Task: estimate the EAM (force field) result for a Pt₆Cu₅Al(010) slab in Cmmm (11.7 Å slab).
Answer: E_surf 2.47 J/m²

Q: What does HSE06 give for the (010) surface of MgRh2Zn3 in P21/m (8.1 Å film) (remark: doubtful: it includes the strain energy of another functional's geometry)?
A: The E_surf is 1.52 J/m².

Q: What does HSE06 give for a Ga₂Al₃PAs₄(112̄0) slab in R3m (4.0 Å slab)?
A: The E_surf is 0.61 J/m².

Task: estimate the PET-OMat-S (machine-learned potential) result for the (010) surface of Mn6Ga5Al in Cmmm (11.4 Å film).
Answer: E_surf 1.33 J/m²

Q: What does rigid-ion Morse (force field) give for the (11-20) surface of delafossite ScCuO2 in R-3m (9.6 Å film)?
A: The E_surf is 1.16 J/m².

Q: What does PET-OMat-S (machine-learned potential) give for a W₃GaAl₃Ge₂(001) slab in C2 (13.3 Å slab)?
A: The E_surf is 1.75 J/m².

Task: estimate the PBEsol result for a MgPd₅Zn₂(100) slab in I4/mmm (4.1 Å slab).
Answer: E_surf 1.58 J/m²

Q: What does PET-OMAD-S (machine-learned potential) give for an Ag₃Cu(100) slab in P4/nmm (5.7 Å slab)?
A: The E_surf is 1.29 J/m².